Relaxed structures from a DFT study of interstitial Ti in InAl3P4 (P-43m)

They can include metastable forms and reference structures, such as a clean host or a free molecule. Learned potentials proposed many of the starting structures, and made any amorphous part.

A periodic cell (Al18In6P24Ti, charge -4, atomic moments summing to 2.2 μB), relaxed in DD-RSH-CAM with forces of up to 0.10 eV/Å left:
49
Lattice="-5.5794 -5.5794 5.5794 -5.5794 5.5794 5.5794 -5.5794 0 -11.1589" pbc="T T T"
In -5.609 -0.023 -11.127
Al -8.374 0.01 -8.353
P -7.039 1.457 -7.015
Al -8.361 -2.757 -5.59
In -5.547 0.002 -5.58
Al -8.361 2.81 -5.584
P -9.721 -4.019 -4.07
P -7.019 -1.442 -4.128
P -9.694 1.47 -4.147
Al -11.209 -2.772 -2.781
Al -13.953 0.026 -2.782
Al -8.373 0.01 -2.819
Al -2.778 0.001 -2.784
Al -11.117 2.807 -2.804
P -7.038 -4.107 -1.479
P -9.675 -1.471 -1.486
P -4.121 -1.474 -1.469
P -12.574 1.541 -1.509
P -7.035 1.463 -1.485
P -9.675 4.142 -1.471
Al -8.357 -2.794 -0.009
Ti -13.928 0.02 0.002
In -11.085 -0.024 0.006
In -5.604 0 -0.036
Al -8.36 2.787 -0.025
P -9.674 1.466 1.449
P -7.047 4.115 1.442
P -9.664 -4.135 1.451
P -12.583 -1.529 1.539
P -7.029 -1.472 1.462
P -1.489 -1.474 1.478
P -4.152 1.435 1.455
Al -11.104 -2.811 2.79
Al -5.581 -2.822 2.808
Al -13.949 0.025 2.776
Al -8.368 0.002 2.787
Al -11.156 2.773 2.764
Al -5.622 2.763 2.785
P -4.145 4.054 4.044
P -7.046 -4.133 4.147
P -9.682 -1.465 4.133
P -4.14 -1.448 4.116
P -7.063 1.441 4.131
In -11.186 0.006 5.543
Al -8.383 -2.808 5.602
In -5.588 -0.001 5.589
Al -8.389 2.769 5.589
P -7.07 -1.438 7.04
P -9.729 1.442 7.03

A periodic cell (Al18In6P24Ti, charge -3, atomic moments summing to 2 μB), relaxed in DD-RSH-CAM:
49
Lattice="-5.5794 -5.5794 5.5794 -5.5794 5.5794 5.5794 -5.5794 0 -11.1589" pbc="T T T"
Al -8.329 0.003 -8.356
P -9.643 -1.449 -7.013
P -6.984 1.453 -7.016
Al -8.325 -2.792 -5.555
In -11.131 0 -5.58
Al -8.325 2.774 -5.557
In -5.525 -0.001 -5.547
P -9.654 -4.137 -4.107
P -12.556 -1.465 -4.099
P -7.005 -1.445 -4.102
P -9.67 1.452 -4.101
P -12.569 4.132 -4.094
Al -11.099 -2.799 -2.773
Al -5.541 -2.768 -2.774
Al -13.913 -0.027 -2.771
Al -8.327 0.003 -2.764
Al -2.745 0.065 -2.77
Al -11.129 2.781 -2.764
P -7.066 -4.124 -1.506
P -4.016 -1.42 -1.492
P -7.017 1.499 -1.454
P -15.239 -1.47 -1.42
P -9.66 -1.449 -1.441
P -12.581 1.448 -1.432
P -9.672 4.109 -1.434
Al -8.33 -2.768 0.022
Ti -5.539 -2.797 0.015
In -16.713 0.006 0.001
In -11.106 0.007 0.028
In -5.545 0.084 -0.008
Al -8.332 2.803 0.036
P -9.662 -4.099 1.462
P -12.568 -1.468 1.462
P -7.042 -1.411 1.534
P -9.677 1.482 1.476
P -4.075 1.478 1.482
P -7.014 4.128 1.5
Al -11.105 -2.782 2.806
Al -5.521 -2.775 2.812
Al -13.903 -0.032 2.81
Al -8.324 0.065 2.815
Al -5.542 2.797 2.81
P -6.98 -4.089 4.144
P -9.626 -1.465 4.115
P -6.993 1.49 4.16
In -11.147 -0.084 5.547
Al -8.322 -2.783 5.602
Al -8.329 2.798 5.619
P -9.622 1.415 7.104

A periodic cell (Al18In6P24Ti, charge -1, atomic moments summing to 1.1 μB), relaxed in DD-RSH-CAM with forces of up to 0.15 eV/Å left:
49
Lattice="-5.5794 -5.5794 5.5794 -5.5794 5.5794 5.5794 -5.5794 0 -11.1589" pbc="T T T"
Al -8.311 0.005 -8.344
P -9.637 -1.439 -7.009
P -6.988 1.469 -7.009
Al -8.325 -2.79 -5.555
In -11.144 0.001 -5.588
In -5.539 0.003 -5.558
Al -8.327 2.789 -5.555
P -9.656 -4.124 -4.102
P -12.563 -1.449 -4.098
P -7.01 -1.44 -4.103
P -9.679 1.453 -4.119
P -12.556 4.134 -4.089
Al -11.115 -2.794 -2.775
Al -13.903 -0.013 -2.76
Al -8.343 0.007 -2.777
Al -2.756 0.026 -2.765
Al -11.114 2.786 -2.765
P -7.039 1.51 -1.476
P -7.007 -4.139 -1.448
P -15.241 -1.451 -1.422
P -9.673 -1.444 -1.447
P -4.069 -1.426 -1.434
P -12.581 1.468 -1.441
P -9.668 4.13 -1.435
Al -8.39 -2.786 0.018
Ti -5.533 -2.771 0.021
In -16.713 0.012 0.003
In -11.114 0.015 0.019
In -5.54 0.189 -0.007
Al -8.343 2.809 0.023
P -9.673 -4.124 1.481
P -12.565 -1.449 1.464
P -6.986 -1.423 1.475
P -9.651 1.459 1.469
P -4.048 1.492 1.508
P -7.027 4.101 1.514
Al -11.117 -2.778 2.796
Al -13.909 -0.014 2.804
Al -8.319 0.025 2.807
Al -11.121 2.792 2.753
Al -5.529 2.803 2.82
Al -5.522 -2.79 2.877
P -7.009 -4.116 4.146
P -9.611 -1.494 4.105
P -6.991 1.469 4.127
Al -8.308 -2.783 5.612
In -11.129 -0.16 5.566
Al -8.266 2.783 5.615
P -9.665 1.42 7.066

A periodic cell (Al18In6P24Ti, charge -1, atomic moments summing to 1.8 μB), relaxed in DD-RSH-CAM:
49
Lattice="-5.5794 -5.5794 5.5794 -5.5794 5.5794 5.5794 -5.5794 0 -11.1589" pbc="T T T"
Al -8.328 0.014 -8.353
P -9.64 -1.438 -7.005
P -6.987 1.458 -7.014
Al -8.327 -2.798 -5.554
In -11.127 0.007 -5.572
In -5.527 0.006 -5.552
Al -8.327 2.771 -5.557
P -9.653 -4.129 -4.1
P -12.556 -1.458 -4.101
P -7.01 -1.434 -4.111
P -9.67 1.458 -4.1
P -12.561 4.141 -4.088
Al -11.108 -2.803 -2.772
Al -13.906 -0.025 -2.765
Al -8.33 0.013 -2.766
Al -2.745 0.032 -2.772
Al -11.125 2.777 -2.764
P -7.046 -4.113 -1.499
P -4.042 -1.438 -1.468
P -7.017 1.503 -1.459
P -15.237 -1.461 -1.42
P -9.668 -1.44 -1.447
P -12.586 1.455 -1.435
P -9.673 4.118 -1.435
Al -8.377 -2.772 0.018
Ti -5.538 -2.799 0.015
In -16.705 0.011 0.008
In -11.113 0.011 0.023
In -5.546 0.107 -0.005
Al -8.338 2.814 0.024
P -9.665 -4.113 1.477
P -12.571 -1.46 1.46
P -7.017 -1.431 1.514
P -9.657 1.465 1.465
P -4.073 1.483 1.485
P -7.016 4.119 1.502
Al -11.12 2.808 2.744
Al -11.114 -2.769 2.795
Al -13.911 -0.031 2.803
Al -8.326 0.032 2.814
Al -5.532 2.808 2.818
Al -5.522 -2.782 2.873
P -9.629 -1.471 4.116
P -6.986 1.471 4.142
P -6.999 -4.11 4.154
Al -8.317 -2.772 5.61
In -11.149 -0.112 5.552
Al -8.274 2.794 5.617
P -9.634 1.433 7.092

A periodic cell (Al18In6P24Ti, charge +3, atomic moments summing to 0.7 μB), relaxed in r2SCAN:
49
Lattice="-5.5794 -5.5794 5.5794 -5.5794 5.5794 5.5794 -5.5794 0 -11.1589" pbc="T T T"
P -7.056 -1.482 -9.657
P -7.086 1.412 -7
P -9.695 4.105 -7.013
Al -8.401 -2.826 -5.696
In -5.484 0.074 -5.654
Al -8.406 2.759 -5.56
P -9.756 -4.184 -4.13
P -6.991 -1.44 -4.118
P -9.734 1.438 -4.112
Al -11.303 -2.812 -2.772
Ti -8.342 -2.816 -2.772
Al -11.175 2.768 -2.789
Al -2.76 -0.023 -2.741
Al -8.362 0.132 -2.749
Al -5.568 2.768 -2.746
P -12.619 1.424 -1.471
P -7.004 -4.188 -1.414
P -9.737 -1.454 -1.384
P -4.084 -1.461 -1.397
P -7 1.452 -1.4
P -9.721 4.046 -1.414
In -5.562 -0.027 0.037
Al -8.336 2.771 0.037
In -11.262 0.046 0.086
Al -8.378 -2.776 0.17
P -9.702 -4.168 1.523
P -12.607 -1.536 1.461
P -7.003 -1.461 1.506
P -9.662 1.4 1.45
P -4.131 1.439 1.476
P -7.045 4.101 1.499
Al -5.575 -2.821 2.819
Al -13.957 -0.181 2.799
Al -8.34 -0.021 2.834
Al -2.82 -0.022 2.79
Al -10.975 2.769 2.817
Al -5.574 2.759 2.817
P -9.689 -1.477 4.123
P -4.15 -1.453 4.132
P -7.026 1.44 4.145
P -7.047 -4.111 4.15
In -5.696 5.468 5.516
Al -8.39 -2.813 5.61
In -5.598 -0.022 5.594
Al -8.344 2.748 5.608
In -11.056 -0.121 5.702
P -7.058 -1.458 7.04
P -9.698 1.457 7.062
Al -8.395 -0.026 8.378
